First-principles data

Mn2RuAl5 (space group Imm2, #44) was studied in PET-OMat-S (machine-learned potential), where its formation energy equals -0.37 eV/atom.
Within hybrid DFT (HSE06), Au2Sn (space group I4/mmm, #139) (remark: doubtful: it includes the strain energy of another functional's geometry) is found to have a formation energy of -0.07 eV/atom.